First-principles data

tetragonal La5Mg4In4 [I4/m] by r²SCAN → volume 29.9 Å³/atom
IrBr2Cl [C2/m] by r²SCAN+rVV10 → volume 25.0 Å³/atom
tetragonal NiCoCrO4 [P4_1] by r²SCAN+U shifted to the HSE06 gap → n⊥c (λ = 589 nm) 2.35, nc(589 nm) 2.37
monoclinic CaYV2O6 [Pc] by HSE06 → calculated direct band gap 2.02 eV
tetragonal Rh3PdZn4 [P4/mmm] by r²SCAN → CIE 1976 lightness 78, a* (CIELAB colour) 0.00, CIELAB b* (+ yellow, − blue) 1, C* value in CIELAB color space 1
tetragonal Fe3Al5 [P4/mmm] by r²SCAN → volume 12.5 Å³/atom
RbTc2F11 [Ibam] by r²SCAN → mh* (∥ a) 35 m_e
CaIn6Sn [P4/mmm] by r²SCAN → mean atoms-in-molecules (AIM) charge on Ca 1.32 e, mean atoms-in-molecules (AIM) charge on In -0.20 e, mean atoms-in-molecules (AIM) charge on Sn -0.12 e